Calculated properties

fivefold site on the (011̄2) surface of GaF₃, reaction Ga(py)* + 3 F* → Ga vacancy + GaF3(py)(g) (py = pyridine) at a top Ga atom (originally bonded to 5 F), 2.01 nm² surface cell by rev-vdW-DF2//r2SCAN+rVV10 (remark: not checked against measurements) -> desorption energy (E_des) of the etch product 4.09 eV